DFT results

compound	symmetry	functional	lowest zone-centre optic mode frequency (negative when imaginary) [cm^-1]
Ca<sub>2</sub>N<sub>3</sub>P	Cmc2<sub>1</sub>	PET-MAD-S 1.6+D3(BJ) (machine-learned potential)	144.0